First-principles data

* a-InGaZnO4 (low density, 4.75 g/cc), Ga atom (neighbours O at 1.92, 1.94, 1.99 and 1.99 Å; H at 1.66 Å; nearest metal Zn at 2.71 Å; 1.66 Å from the defect) at an O vacancy holding one H (charge -1; as H on metal; the missing O was bonded to 1 In, 1 Ga and 2 Zn; nearest metals Zn at 1.7 Å, Ga at 2.0 Å, Zn at 2.3 Å, In at 2.5 Å and Zn at 3.2 Å): r²SCAN ΔSCF (remark: not checked against measurements; a learned potential made the glass; it may ionize in a larger cell; metals trap two of the electrons, and in HSE06 such forms are almost never as stable as charge +1; without the cell's charged background, about 0.2 eV higher per unit of positive charge) core-level Ga 2p binding-energy shift (relative to its element's mean in the defect-free film) -0.17 eV